According to DFT (r2SCAN), cobalt germanide (Co5Ge7) in #107 (remark: metallic, and in good metals electrons carry most of the heat) has a Pugh's ductility index (B/G) of 1.72, a speed of sound (longitudinal) of 5.96 km/s, a transverse speed of sound of 3.41 km/s, a Debye sound velocity v_D of 3.79 km/s, a characteristic Debye temperature Θ of 472 K and a minimum lattice thermal conductivity of 1.2 W/m-K.
At the DFT (r2SCAN) level, LiNdGeO4 in #60 shows a Pugh's ductility index (B/G) of 1.98, a speed of sound (longitudinal) of 6.29 km/s, a transverse speed of sound of 3.45 km/s, a Debye sound velocity v_D of 3.85 km/s, a characteristic Debye temperature Θ of 504 K and a minimum lattice thermal conductivity of 1.4 W/m-K.
According to r2SCAN+rVV10, RhOF in Pmmn has a Pugh's ductility index (B/G) of 1.59, a speed of sound (longitudinal) of 4.99 km/s, a transverse speed of sound of 2.92 km/s, a Debye sound velocity v_D of 3.24 km/s, a characteristic Debye temperature Θ of 429 K and a minimum lattice thermal conductivity of 1.2 W/m-K.
At the DFT (r2SCAN) level, La4PdIn intermetallic in #216 (remark: metallic, and in good metals electrons carry most of the heat) shows a Pugh's ductility index (B/G) of 2.86, a speed of sound (longitudinal) of 3.13 km/s, a transverse speed of sound of 1.53 km/s, a Debye sound velocity v_D of 1.72 km/s, a characteristic Debye temperature Θ of 162 K and a minimum lattice thermal conductivity of 0.35 W/m-K.
According to DFT (r2SCAN), BaBeSiO4 in #8 has a Pugh's ductility index (B/G) of 2.85, a speed of sound (longitudinal) of 5.84 km/s, a transverse speed of sound of 2.86 km/s, a Debye sound velocity v_D of 3.21 km/s, a characteristic Debye temperature Θ of 400 K and a minimum lattice thermal conductivity of 1.1 W/m-K.
At the DFT (r2SCAN) level, Pt2SnSb in P-6m2 (remark: metallic, and in good metals electrons carry most of the heat) shows a Pugh's ductility index (B/G) of 3.29, a speed of sound (longitudinal) of 3.98 km/s, a transverse speed of sound of 1.85 km/s, a Debye sound velocity v_D of 2.08 km/s, a characteristic Debye temperature Θ of 227 K and a minimum lattice thermal conductivity of 0.57 W/m-K.
At the r2SCAN+rVV10 level, AgIn5Te4Se4 in #111 shows a Pugh's ductility index (B/G) of 2.18, a speed of sound (longitudinal) of 2.98 km/s, a transverse speed of sound of 1.59 km/s, a Debye sound velocity v_D of 1.78 km/s, a characteristic Debye temperature Θ of 167 K and a minimum lattice thermal conductivity of 0.34 W/m-K.
According to DFT (r2SCAN), La8PdAg2 intermetallic in #12 (remark: metallic, and in good metals electrons carry most of the heat) has a Pugh's ductility index (B/G) of 2.71, a speed of sound (longitudinal) of 2.85 km/s, a transverse speed of sound of 1.42 km/s, a Debye sound velocity v_D of 1.59 km/s, a characteristic Debye temperature Θ of 150 K and a minimum lattice thermal conductivity of 0.32 W/m-K.